An ordered monolayer of the alkyne C14H26 (R-C≡CH → RCC* + ½ H2, R = dodecyl) on clean Cu(111) (4.55 molecules per square nanometre, with 1 in the computational cell) was studied in BEEF-vdW on rev-vdW-DF2 geometries (remark: not checked against measurements), where its per-molecule reaction energy ΔE_r (from the uncoated surface and gaseous reactant, ΔE_r < 0 favorable) equals -1.01 eV and its work function of the surface without the monolayer equals 4.98 eV.